{"compound": "rhombohedral ordered Ga0.4Al0.6P0.6As0.4", "space_group": "No. 160", "system": "+1% (0001) biaxial strain", "method": "DFT-r2SCAN", "lattice parameter a [Å]": 3.964, "lattice constant c [Å]": 47.84, "mass density [g/cm3]": 3.543, "⟨dNN⟩ [Å]": 2.395, "shortest P–neighbor distance in the first coordination shell [Å]": 2.368, "maximum distance from P to its first-shell neighbors [Å]": 2.409}
{"compound": "rhombohedral CdAs2PbO6", "space_group": "No. 146", "system": "lattice parameters set to CdSb2PbO6 values", "method": "DFT-r2SCAN", "⟨dNN⟩ [Å]": 1.878, "mean bond length between the As site and its 3 nearest neighbours [Å]": 1.804}
{"compound": "tetragonal NbCo2Ni intermetallic", "space_group": "No. 123", "method": "DFT-r2SCAN", "mass density [g/cm3]": 9.418, "⟨dNN⟩ [Å]": 2.548, "lattice parameter a [Å]": 3.662, "lattice constant c [Å]": 3.543, "mean bond length between the Nb site and its 12 nearest neighbours [Å]": 2.562}
{"compound": "tetragonal ordered K0.5Li0.5AlSi", "space_group": "No. 99", "method": "MACE-MPA-0 (machine-learned potential)", "elastic stiffness c44 [GPa]": 5.56, "Voigt-Reuss-Hill Poisson ratio ν_VRH": 0.293, "aggregate compressional wave velocity VP [km/s]": 4.474, "vt (polycrystal) [km/s]": 2.422, "Debye temperature derived from elastic moduli [K]": 282.1}
{"compound": "wurtzite BeSe", "space_group": "P63mc", "system": "+3% shear strain between [1-100] and [11-20]", "experiment": "unstrained BeSe (zincblende, F-43m): smallest direct gap = 5.5 eV (direct gap at zone centre)", "method": "evGW0@r2SCAN", "calculated direct band gap [eV]": 5.391}
{"compound": "orthorhombic barium gallium telluride (BaGa2Te4)", "space_group": "No. 66", "method": "PET-OMat-S (machine-learned potential)", "formation energy per atom [eV per atom]": -0.80}
{"compound": "rhombohedral Ti2V3Ni intermetallic", "space_group": "No. 166", "method": "DFT-PBEsol", "elastic stiffness c33 [GPa]": 298.7, "elastic stiffness c44 [GPa]": 78.09, "Voigt-Reuss-Hill Poisson ratio ν_VRH": 0.316, "aggregate compressional wave velocity VP [km/s]": 6.647, "vt (polycrystal) [km/s]": 3.445, "Debye temperature derived from elastic moduli [K]": 479.0}
{"compound": "L10 VPt", "system": "-2% (001) biaxial strain", "method": "MEAM (force field)", "softest optical mode frequency at q = 0 (negative if unstable) [cm^-1]": 191.4}
{"compound": "tetragonal ordered Sn0.5Ge0.5O2", "space_group": "No. 113", "method": "HISS", "calculated bandgap [eV]": 4.59}
{"compound": "rhombohedral barium tin telluride (BaSnTe2)", "space_group": "No. 166", "method": "PET-MAD-S 1.6 (machine-learned potential)", "elastic stiffness c44 [GPa]": 31.75, "Voigt-Reuss-Hill Poisson ratio ν_VRH": 0.257, "aggregate compressional wave velocity VP [km/s]": 3.334, "vt (polycrystal) [km/s]": 1.907, "Debye temperature derived from elastic moduli [K]": 187.4}
{"compound": "tetragonal barium magnesium fluoride (Ba2MgF6)", "space_group": "No. 139", "system": "+0.75% (001) biaxial strain", "method": "DFT-r2SCAN", "static dielectric constant ε0": 13.1}
{"compound": "TiNb3C4", "space_group": "Pm-3m", "method": "SCAN+rVV10", "calculated bandgap [eV]": 0.00}
{"compound": "KCl2", "space_group": "I4/mmm", "method": "r2SCAN+D3(BJ)-ATM", "average volume per atom [Å3/atom]": 31.1}
{"compound": "MnCo3Ga2", "space_group": "P2/m", "method": "r2SCAN+rVV10", "average volume per atom [Å3/atom]": 11.6}
{"compound": "trigonal beryllium cadmium telluride (BeCd2Te3)", "space_group": "No. 156", "method": "DFT-r2SCAN", "remark": "without LO-TO splitting", "highest optical phonon frequency at Γ [cm^-1]": 459}
{"compound": "rhombohedral In5N2PAs2", "space_group": "No. 160", "system": "+2.4% (0001) biaxial strain", "method": "EV93", "electronic DOS in a window of about ±0.2 eV centered on the Fermi energy [states/eV per atom]": 0.074}
{"compound": "tetragonal ordered CdGe0.5Si0.5N2", "space_group": "No. 82", "method": "TASK", "reciprocal of the direction-averaged inverse hole effective mass [m₀]": 1.068}
{"compound": "SrSnNb2O8", "space_group": "C2/m", "method": "DFT-r2SCAN", "formation energy per atom [eV per atom]": -2.67}
{"compound": "tetragonal calcium aluminum nitride (Ca3AlN3)", "space_group": "No. 123", "system": "under uniaxial strain of -1% in the [001] direction", "method": "DFT-HSE06", "average volume per atom [Å3/atom]": 16.2}
{"compound": "cubic ScPdSn intermetallic", "space_group": "No. 216", "method": "DFT-PBEsol", "ρ(300 K) [μΩ cm]": 31.8}
{"compound": "Li2SrSiO4", "space_group": "I-42m", "method": "DFT-PBEsol", "average volume per atom [Å3/atom]": 11.1}
{"compound": "monoclinic potassium lutetium bromide (K3LuBr6)", "space_group": "No. 12", "system": "lattice parameters set to K3LaBr6 values", "method": "DFT-PBEsol", "remark": "doubtful: two programs disagree under PBEsol", "calculated direct band gap [eV]": 4.214}
{"compound": "LiZrPdGa", "space_group": "F-43m", "method": "PET-OMAD-S (machine-learned potential)", "average volume per atom [Å3/atom]": 15.4}
{"compound": "hexagonal ordered Cd0.5Zn0.5O", "space_group": "No. 194", "method": "MACE-MPA-0 (machine-learned potential)", "remark": "without LO-TO splitting", "highest optical phonon frequency at Γ [cm^-1]": 748}
{"compound": "tetragonal bismuth antimonate", "space_group": "No. 88", "method": "N12", "reciprocal of the direction-averaged inverse hole effective mass [m₀]": 1.513}
{"compound": "tetragonal CdSiN2", "space_group": "No. 122", "system": "external pressure of 20 GPa", "method": "DFT-r2SCAN", "remark": "doubtful: two programs disagree under PBEsol", "birefringence Δn (ne − no)": -0.058}
{"compound": "tetragonal LiLa2CuO2S2", "space_group": "No. 115", "system": "+0.8% (100) biaxial strain", "method": "DFT-PBEsol", "E_strained − E_unstrained [meV per atom]": 1.082, "mean biaxial stress (tension positive) [GPa]": 1.299}
{"compound": "hexagonal TaZnNi intermetallic", "space_group": "No. 194", "method": "SCAN+rVV10", "electronic DOS in a window of about ±0.2 eV centered on the Fermi energy [states/eV per atom]": 0.506}
{"compound": "MgZn3TeSe3", "space_group": "Pm", "method": "DFT-HSE06", "remark": "without LO-TO splitting", "highest optical phonon frequency at Γ [cm^-1]": 300}
{"compound": "monoclinic SbInSe2Te", "space_group": "No. 8", "method": "rVV10", "softest optical mode frequency at q = 0 (negative if unstable) [cm^-1]": 42.10}
{"compound": "rhombohedral In3Ga4P4As3", "space_group": "No. 160", "method": "DFT-r2SCAN", "me* [m₀]": 0.06}
{"compound": "hexagonal V6Ge2P", "space_group": "No. 189", "method": "DFT-PBEsol", "formation energy per atom [eV per atom]": -0.55}